DFT results

| Crystal | Symmetry | System | Theory | EA [eV] |
|---|---|---|---|---|
| GaPSe4 (100) surface | I-4, No. 82 | 9.0 Å thick film | HSE06@PBE | 4.34 |